First-principles data

A-type yttrium oxide by WC => calculated largest spacing between adjacent energy levels near the Fermi level 4.155 eV, calculated energy of the lowest unoccupied state relative to the highest occupied state 4.155 eV; vs expt.: Y2O3 (Ia-3): band gap = 5.6 eV (approximate)
(110) UTi$_2$O$_6$ surface (space group C2/m), thickness t = 10.3 Å by r2SCAN meta-GGA => γ$_{surf}$ 0.85 J/m2